strontium calcium oxide (SrCa5O6) (space group C2/m) was studied in Boltzmann equation in the hybrid HSE06, where its κ_L anisotropy (max/min) at 600 K from the HSE06 phonon BTE equals 1.22, its lowest principal lattice thermal conductivity (LTC) at 600 K from an HSE06 phonon BTE calculation equals 3.64 W m⁻¹ K⁻¹, its HSE06 mean relative line width of the phonon modes at 600 K from the Peierls-Boltzmann equation equals 5.06 % and its average lattice thermal conductivity at 600 K (HSE06) equals 4.05 W m⁻¹ K⁻¹.